Computed values

Formula	System	Theory	Remark	Result
gaseous Mn(MeCp)(CO)3	name: tricarbonyl(methylcyclopentadienyl)manganese	G0W0@ωB97X-D3(BJ)//ωB97X-D3(BJ)	not checked against measurements	IE of occupied level 13, numbered from the top with degenerate levels merged 17.3 eV; IE of occupied level 14, numbered from the top with degenerate levels merged 18.2 eV; IE of occupied level 15, numbered from the top with degenerate levels merged 18.2 eV; IE of occupied level 16, numbered from the top with degenerate levels merged 18.3 eV; IE of occupied level 17, numbered from the top with degenerate levels merged 18.6 eV; IE of occupied level 18, numbered from the top with degenerate levels merged 18.8 eV
gaseous Cr(C6H6)(CO)3	name: (benzene)tricarbonylchromium	G0W0@ωB97X-D3(BJ)//ωB97X-D3(BJ)	not checked against measurements	IE of occupied level 13, numbered from the top with degenerate levels merged 18.3 eV; IE of occupied level 14, numbered from the top with degenerate levels merged 18.4 eV; IE of occupied level 15, numbered from the top with degenerate levels merged 20.6 eV; IE of occupied level 16, numbered from the top with degenerate levels merged 24.6 eV; IE of occupied level 17, numbered from the top with degenerate levels merged 27.5 eV; IE of occupied level 18, numbered from the top with degenerate levels merged 33.5 eV
gaseous RhBr4	name: rhodium tetrabromide	G0W0@ωB97X-D3(BJ)//ωB97X-D3(BJ)	not checked against measurements	IE of occupied level 13, numbered from the top with degenerate levels merged 13.2 eV; IE of occupied level 14, numbered from the top with degenerate levels merged 13.5 eV; IE of occupied level 15, numbered from the top with degenerate levels merged 13.5 eV; IE of occupied level 16, numbered from the top with degenerate levels merged 13.6 eV; IE of occupied level 17, numbered from the top with degenerate levels merged 13.7 eV; IE of occupied level 18, numbered from the top with degenerate levels merged 14.0 eV
gaseous RuCl2(CO)	name: carbonyldichlororuthenium	G0W0@ωB97X-D3(BJ)//ωB97X-D3(BJ)	not checked against measurements	IE of occupied level 13, numbered from the top with degenerate levels merged 13.8 eV; IE of occupied level 14, numbered from the top with degenerate levels merged 14.3 eV; IE of occupied level 15, numbered from the top with degenerate levels merged 17.0 eV; IE of occupied level 16, numbered from the top with degenerate levels merged 17.1 eV; IE of occupied level 17, numbered from the top with degenerate levels merged 20.0 eV; IE of occupied level 18, numbered from the top with degenerate levels merged 24.5 eV
gaseous Pd(allyl)2	name: bis(allyl)palladium	G0W0@ωB97X-D3(BJ)//ωB97X-D3(BJ)	not checked against measurements	IE of occupied level 13, numbered from the top with degenerate levels merged 16.4 eV; IE of occupied level 14, numbered from the top with degenerate levels merged 18.5 eV; IE of occupied level 15, numbered from the top with degenerate levels merged 21.6 eV; IE of occupied level 16, numbered from the top with degenerate levels merged 25.1 eV
gaseous NiOCl	name: chlorooxonickel	G0W0@ωB97X-D3(BJ)//ωB97X-D3(BJ)	not checked against measurements	IE of occupied level 13, numbered from the top with degenerate levels merged 15.9 eV; IE of occupied level 14, numbered from the top with degenerate levels merged 16.1 eV; IE of occupied level 15, numbered from the top with degenerate levels merged 16.6 eV; IE of occupied level 16, numbered from the top with degenerate levels merged 24.5 eV; IE of occupied level 17, numbered from the top with degenerate levels merged 28.4 eV; IE of occupied level 18, numbered from the top with degenerate levels merged 31.1 eV
gaseous Ir(CO)2(NO)	name: dicarbonyl(nitrosyl)iridium	G0W0@ωB97X-D3(BJ)//ωB97X-D3(BJ)	not checked against measurements	IE of occupied level 13, numbered from the top with degenerate levels merged 36.7 eV
gaseous Mo(NMe2)3	name: tris(dimethylamido)molybdenum	G0W0@ωB97X-D3(BJ)//ωB97X-D3(BJ)	not checked against measurements	IE of occupied level 13, numbered from the top with degenerate levels merged 15.4 eV; IE of occupied level 14, numbered from the top with degenerate levels merged 15.7 eV; IE of occupied level 15, numbered from the top with degenerate levels merged 19.6 eV; IE of occupied level 16, numbered from the top with degenerate levels merged 22.5 eV; IE of occupied level 17, numbered from the top with degenerate levels merged 26.8 eV